Calculated properties

When Au on Si's site next to interstitial F in diamond cubic Si [Fd-3m] (charge 0, spin 1, about Cs symmetry, nucleus: Si with 4 Si at 2.36 Å, 3.71 Å from the atom with the most spin, mean of 4 alike) is calculated with r2SCAN on HSE06 geometries (remark: the ground state is unsure), the net unpaired spin inside the atomic Voronoi polyhedron is 0.023 electrons.